crystal; case; functional; remark; result
isolated neutral B–S diatomic system; lab energies for B on stationary S, classical scattering off the repulsive wall of the lowest electronic state found; scalar-relativistic r2SCAN; not checked against measurements; "Sn(E = 134 eV) 94.3 eV Å²; Sn(E = 401 eV) 137 eV Å²; Sn(E = 1337 eV) 183 eV Å²; Sn(E = 4012 eV) 196 eV Å²"
isolated neutral Cl–Cs diatomic system; lab energies for Cs on stationary Cl, classical scattering off the repulsive wall of the lowest electronic state found; scalar-relativistic r2SCAN; not checked against measurements; "Sn(E = 475 eV) 785 eV Å²; Sn(E = 1425 eV) 1380 eV Å²; Sn(E = 4749 eV) 2230 eV Å²; Sn(E = 14247 eV) 3220 eV Å²"
isolated neutral Cu–Pb diatomic system; lab energies for Pb on stationary Cu, classical scattering off the repulsive wall of the lowest electronic state found; scalar-relativistic r2SCAN; not checked against measurements; "Sn(E = 426 eV) 721 eV Å²; Sn(E = 1278 eV) 1410 eV Å²; Sn(E = 4261 eV) 2640 eV Å²; Sn(E = 12782 eV) 4400 eV Å²"
isolated neutral As–Lu diatomic system; lab energies for As on stationary Lu, classical scattering off the repulsive wall of the lowest electronic state found; scalar-relativistic r2SCAN; not checked against measurements; "Sn(E = 143 eV) 278 eV Å²; Sn(E = 428 eV) 532 eV Å²; Sn(E = 1428 eV) 1000 eV Å²; Sn(E = 4285 eV) 1680 eV Å²"
isolated neutral Na–In diatomic system; lab energies for In on stationary Na, classical scattering off the repulsive wall of the lowest electronic state found; scalar-relativistic r2SCAN; not checked against measurements; "Sn(E = 599 eV) 598 eV Å²; Sn(E = 1798 eV) 1070 eV Å²; Sn(E = 5994 eV) 1740 eV Å²; Sn(E = 17983 eV) 2480 eV Å²"
isolated neutral Nb–Cd diatomic system; lab energies for Cd on stationary Nb, classical scattering off the repulsive wall of the lowest electronic state found; scalar-relativistic r2SCAN; not checked against measurements; "Sn(E = 221 eV) 556 eV Å²; Sn(E = 663 eV) 1050 eV Å²; Sn(E = 2210 eV) 2000 eV Å²; Sn(E = 6630 eV) 3230 eV Å²"
isolated neutral Rb–I diatomic system; lab energies for I on stationary Rb, classical scattering off the repulsive wall of the lowest electronic state found; scalar-relativistic r2SCAN; not checked against measurements; "Sn(E = 248 eV) 704 eV Å²; Sn(E = 745 eV) 1260 eV Å²; Sn(E = 2485 eV) 2240 eV Å²; Sn(E = 7454 eV) 3520 eV Å²"
isolated neutral Si–Se diatomic system; lab energies for Si on stationary Se, classical scattering off the repulsive wall of the lowest electronic state found; scalar-relativistic r2SCAN; not checked against measurements; "Sn(E = 136 eV) 180 eV Å²; Sn(E = 407 eV) 309 eV Å²; Sn(E = 1356 eV) 520 eV Å²; Sn(E = 4067 eV) 720 eV Å²"
isolated neutral Cl–Xe diatomic system; lab energies for Xe on stationary Cl, classical scattering off the repulsive wall of the lowest electronic state found; scalar-relativistic r2SCAN; not checked against measurements; "Sn(E = 470 eV) 772 eV Å²; Sn(E = 1411 eV) 1360 eV Å²; Sn(E = 4704 eV) 2220 eV Å²; Sn(E = 14111 eV) 3200 eV Å²"
isolated neutral H–Na diatomic system; lab energies for Na on stationary H, classical scattering off the repulsive wall of the lowest electronic state found; scalar-relativistic r2SCAN; not checked against measurements; "Sn(E = 2381 eV) 89.4 eV Å²; Sn(E = 7142 eV) 106 eV Å²; Sn(E = 23807 eV) 101 eV Å²"
isolated neutral Li–As diatomic system; lab energies for As on stationary Li, classical scattering off the repulsive wall of the lowest electronic state found; scalar-relativistic r2SCAN; not checked against measurements; "Sn(E = 1180 eV) 310 eV Å²; Sn(E = 3539 eV) 479 eV Å²; Sn(E = 11796 eV) 631 eV Å²; Sn(E = 35387 eV) 715 eV Å²"
isolated neutral Ru–La diatomic system; lab energies for La on stationary Ru, classical scattering off the repulsive wall of the lowest electronic state found; scalar-relativistic r2SCAN; not checked against measurements; "Sn(E = 237 eV) 570 eV Å²; Sn(E = 712 eV) 1180 eV Å²; Sn(E = 2374 eV) 2280 eV Å²; Sn(E = 7123 eV) 3730 eV Å²"
isolated neutral Rb–Os diatomic system; lab energies for Rb on stationary Os, classical scattering off the repulsive wall of the lowest electronic state found; scalar-relativistic r2SCAN; not checked against measurements; "Sn(E = 145 eV) 309 eV Å²; Sn(E = 435 eV) 606 eV Å²; Sn(E = 1449 eV) 1150 eV Å²; Sn(E = 4348 eV) 1910 eV Å²"
an isolated pair of neutral Al and Br atoms; lowest electronic state found, classical scattering by the repulsive part of the potential, Al striking Br at rest, by laboratory energy; scalar-relativistic r2SCAN; not checked against measurements; "Sn(E = 134 eV) 177 eV Å²; Sn(E = 401 eV) 297 eV Å²; Sn(E = 1338 eV) 493 eV Å²; Sn(E = 4013 eV) 676 eV Å²"
isolated neutral Ar–Kr diatomic system; lab energies for Kr on stationary Ar, classical scattering off the repulsive wall of the lowest electronic state found; scalar-relativistic r2SCAN; this method missed its lab check on noble gases' repulsion below 80 eV; "Sn(E = 310 eV) 601 eV Å²; Sn(E = 929 eV) 1010 eV Å²; Sn(E = 3098 eV) 1590 eV Å²; Sn(E = 9293 eV) 2280 eV Å²"
isolated neutral As–Hf diatomic system; lab energies for Hf on stationary As, classical scattering off the repulsive wall of the lowest electronic state found; scalar-relativistic r2SCAN; not checked against measurements; "Sn(E = 338 eV) 656 eV Å²; Sn(E = 1015 eV) 1260 eV Å²; Sn(E = 3382 eV) 2360 eV Å²; Sn(E = 10147 eV) 3980 eV Å²"
isolated neutral La–Bi diatomic system; lab energies for La on stationary Bi, classical scattering off the repulsive wall of the lowest electronic state found; scalar-relativistic r2SCAN; not checked against measurements; "Sn(E = 166 eV) 534 eV Å²; Sn(E = 499 eV) 1010 eV Å²; Sn(E = 1665 eV) 1910 eV Å²; Sn(E = 4994 eV) 3190 eV Å²"
isolated neutral Cr–La diatomic system; lab energies for Cr on stationary La, classical scattering off the repulsive wall of the lowest electronic state found; scalar-relativistic r2SCAN; not checked against measurements; "Sn(E = 137 eV) 227 eV Å²; Sn(E = 412 eV) 439 eV Å²; Sn(E = 1374 eV) 806 eV Å²; Sn(E = 4123 eV) 1280 eV Å²"
system of two uncharged Mo atoms in free space; lowest electronic state found, classical scattering by the repulsive part of the potential, Mo striking Mo at rest, by laboratory energy; scalar-relativistic r2SCAN; not checked against measurements; "Sn(E = 200 eV) 435 eV Å²; Sn(E = 600 eV) 888 eV Å²; Sn(E = 2000 eV) 1740 eV Å²; Sn(E = 6000 eV) 2750 eV Å²"
isolated neutral B–Y diatomic system; lab energies for Y on stationary B, classical scattering off the repulsive wall of the lowest electronic state found; scalar-relativistic r2SCAN; not checked against measurements; "Sn(E = 922 eV) 431 eV Å²; Sn(E = 2767 eV) 719 eV Å²; Sn(E = 9224 eV) 1060 eV Å²; Sn(E = 27673 eV) 1320 eV Å²"
isolated neutral Ti–Ag diatomic system; lab energies for Ti on stationary Ag, classical scattering off the repulsive wall of the lowest electronic state found; scalar-relativistic r2SCAN; not checked against measurements; "Sn(E = 144 eV) 247 eV Å²; Sn(E = 433 eV) 459 eV Å²; Sn(E = 1444 eV) 846 eV Å²; Sn(E = 4331 eV) 1310 eV Å²"
isolated neutral C–Rh diatomic system; lab energies for C on stationary Rh, classical scattering off the repulsive wall of the lowest electronic state found; scalar-relativistic r2SCAN; not checked against measurements; "Sn(E = 112 eV) 47.7 eV Å²; Sn(E = 335 eV) 89.6 eV Å²; Sn(E = 1117 eV) 145 eV Å²; Sn(E = 3350 eV) 192 eV Å²"
isolated neutral In–Hf diatomic system; lab energies for In on stationary Hf, classical scattering off the repulsive wall of the lowest electronic state found; scalar-relativistic r2SCAN; not checked against measurements; "Sn(E = 164 eV) 425 eV Å²; Sn(E = 493 eV) 814 eV Å²; Sn(E = 1643 eV) 1570 eV Å²; Sn(E = 4930 eV) 2660 eV Å²"
isolated neutral Mg–S diatomic system; lab energies for S on stationary Mg, classical scattering off the repulsive wall of the lowest electronic state found; scalar-relativistic r2SCAN; not checked against measurements; "Sn(E = 232 eV) 304 eV Å²; Sn(E = 696 eV) 487 eV Å²; Sn(E = 2319 eV) 755 eV Å²; Sn(E = 6957 eV) 897 eV Å²"